Simulation summary

* Ru(C5H4C2H5)2 adsorbed on a bare Mo(110) slab, coverage 0.89 per nm², intact: r²SCAN+rVV10 (remark: partly dissociated, with a bond stretched by over 18%) largest change in Ru-C bond length on adsorption 2.415 Å, largest change in C–C bond distance upon adsorption 0.122 Å, largest change in C-H bond length on adsorption 0.033 Å
* (benzene)(1,3-cyclohexadiene)ruthenium adsorbed on bare θ-TaN(0001), ending in Ta, coverage 1.12 per nm², intact: r²SCAN+rVV10 (remark: the program warned about an electronic state; partly dissociated, with a bond stretched by over 18%; the surface is metastable, as it has a lower form) largest change in Ru-C bond length on adsorption 1.522 Å, largest change in C–C bond distance upon adsorption 0.152 Å, largest change in C-H bond length on adsorption 0.061 Å